Simulation summary

- nickel disilicide in #225, hydrogen interstitial defect, competing low-energy geometry, H–Ni coordination number 1, d(H–nearest ideal Ni site) = 1.57 Å: r2SCAN minimum H-Ni distance 1.48 angstrom